DFT results

tetragonal GeTiZr [I4/mmm], on the lattice of TiVGe by vdW-DF-C09 → average DOS within approximately ±0.2 eV of the Fermi level 0.454 states/eV per atom
YTiSb [P4/nmm] by optB88-vdW → average DOS within approximately ±0.2 eV of the Fermi level 1.020 states/eV per atom
tetragonal NbV3 [P4/mmm], on the lattice of V3W by DFT (PBEsol) → average DOS within approximately ±0.2 eV of the Fermi level 1.671 states/eV per atom, average v_F 3.621 10⁵ m/s, direction-averaged Drude plasma frequency 7.801 eV, intraband plasma energy for polarisation parallel to the basal plane 7.723 eV, ω_p ∥ c 7.954 eV, direction-averaged ρλ 3.780 10⁻¹⁶ Ω m²
tetragonal HfO3Y2 [I4/mmm] by HISS → average DOS within approximately ±0.2 eV of the Fermi level 0.207 states/eV per atom
Zr2NbN3 [Immm] by r2SCAN+D3(BJ) → average DOS within approximately ±0.2 eV of the Fermi level 0.329 states/eV per atom
orthorhombic GaMg2Ru [Imm2] by PBEsol+SOC → average DOS within approximately ±0.2 eV of the Fermi level 0.261 states/eV per atom, average v_F 5.065 10⁵ m/s
tetragonal FeGa2Te4 [P-42m] by WC (remark: not the ground state) → average DOS within approximately ±0.2 eV of the Fermi level 0.349 states/eV per atom, spin polarization P close to the Fermi level -72.93 %, maximum site-projected spin moment 3.055 μB
SnGe [P63mc], -1% uniaxial strain along [0001] by mBEEF → average DOS within approximately ±0.2 eV of the Fermi level 0.032 states/eV per atom
monoclinic Ag4AuSn [C2] by DFT (r2SCAN) → average DOS within approximately ±0.2 eV of the Fermi level 0.242 states/eV per atom
monoclinic PdSnTe4 [C2/m] by HSE06+D3(BJ) → average DOS within approximately ±0.2 eV of the Fermi level 0.140 states/eV per atom
orthorhombic CaScZn4 [Pmmm], -2% biaxial strain in the (001) plane by DFT (r2SCAN) → average DOS within approximately ±0.2 eV of the Fermi level 0.491 states/eV per atom, strain energy per atom 6.534 meV per atom, avg. in-plane stress (+ = tension) -2.858 GPa
NTi, +0.5% biaxial strain in the (001) plane by r2SCAN+D3(BJ) → average DOS within approximately ±0.2 eV of the Fermi level 0.402 states/eV per atom, average v_F 7.342 10⁵ m/s, direction-averaged Drude plasma frequency 7.883 eV, intraband plasma energy for polarisation parallel to the basal plane 7.855 eV, ω_p ∥ c 7.937 eV, direction-averaged ρλ 6.024 10⁻¹⁶ Ω m² [measured: unstrained NTi (Fm-3m): plasma energy = 7 eV]